Calculations on RbNaAg2Cl4 in #23 with r2SCAN+rVV10 yield a nearest neighbours (Ag–Cl) of 2.43 Å, a nearest neighbours (Na–Cl) of 2.66 Å and a nearest neighbours (Rb–Cl) of 3.26 Å.
With r2SCAN+rVV10, we obtain for C6H9N15O4 in P-1 a nearest neighbours (H–N) of 1.01 Å, a nearest neighbours (O–N) of 1.23 Å, a nearest neighbours (N–N) of 1.29 Å and a nearest neighbours (C–N) of 1.31 Å.
Calculations on KSr2PuO6 in #14 with DFT (r2SCAN) yield a nearest neighbours (Pu–O) of 1.98 Å, a nearest neighbours (Sr–O) of 2.49 Å and a nearest neighbours (K–O) of 2.54 Å.
With DFT (r2SCAN), we obtain for Ta3FeRu2 in Cmmm a nearest neighbours (Ta–Fe) of 2.67 Å and a nearest neighbours (Ta–Ru) of 2.70 Å.
Calculations on Li4Pu3HfS8 in R-3m with DFT (r2SCAN) yield a nearest neighbours (Hf–S) of 2.59 Å, a nearest neighbours (Li–S) of 2.69 Å and a nearest neighbours (Pu–S) of 2.78 Å.
With r2SCAN+U, we obtain for Ra2CuWO6 in #139 a nearest neighbours (W–O) of 1.91 Å, a nearest neighbours (Cu–O) of 2.02 Å and a nearest neighbours (Ra–O) of 2.82 Å.
With r2SCAN+rVV10, we obtain for K3NaS2 in #72 a nearest neighbours (Na–S) of 2.82 Å and a nearest neighbours (K–S) of 3.08 Å.
With DFT (r2SCAN), we obtain for LiCdInO3 in #11 a nearest neighbours (In–O) of 2.11 Å, a nearest neighbours (Li–O) of 2.11 Å and a nearest neighbours (Cd–O) of 2.21 Å.